Computed values

compound  case  functional  remark  overall barrier (largest rise from any state to a later one, desorption included) [eV]
a-SiO$_{2}$ (4.1 OH/nm²)  reaction O-H* + O-Al(NMe2)2* → (O)2Al(NMe2)* + HNMe2 (later ligand exchange; following O-H* + Al(NMe2)3 → O-Al(NMe2)2* + HNMe2; the grafted Al is bonded to one O and one OH of the surface), simulation cell of area 1.45 nm²  RPBE//r2SCAN+rVV10  r2SCAN+rVV10 missed its lab check on barriers; may be largely strain; one patch of a glass that a learned potential made; the path ends above the lowest product, and the step's own rise may be far lower  1.10
Ge(100)-(2×1), with one OH and one H on each dimer, and every OH on the same side of the row  reaction O-H* + ZrCp(NMe2)3 → O-Zr(C5H5)(NMe2)2* + HNMe2 (first ligand exchange), 1.28 nm² cell  HSE06-D3(BJ)//r2SCAN+rVV10  r2SCAN+rVV10 missed its lab check on barriers; no saddle was found; the barrier from the intact adsorbed state is unknown  0.65